DFT results

Lu2Ni2In (Cmmm), top surface (110), transport within that plane at right angles to [001], monocrystalline, completely diffuse boundary scattering, cell chosen with a < b
functional: r2SCAN + a Boltzmann size-effect model
remark: not checked against measurements; its bulk resistivity comes from a calculation that missed its lab check
line resistivity at 295 K (5 nm CD, aspect ratio 1): 80.0 μΩ-cm
line resistivity at 295 K (10 nm CD, aspect ratio 1): 56.2 μΩ-cm
line resistivity at 295 K (20 nm CD, aspect ratio 1): 44.1 μΩ-cm

LiRh3 (Imm2), J ⟂ [100] within the (011) surface plane, single crystal, Fuchs-Sondheimer-type diffuse surfaces with p = 0
functional: r2SCAN + a Boltzmann size-effect model
remark: not checked against measurements; its bulk resistivity comes from a calculation that missed its lab check
line resistivity at 295 K (5 nm CD, aspect ratio 1): 36.3 μΩ-cm
line resistivity at 295 K (10 nm CD, aspect ratio 1): 26.5 μΩ-cm
line resistivity at 295 K (20 nm CD, aspect ratio 1): 21.6 μΩ-cm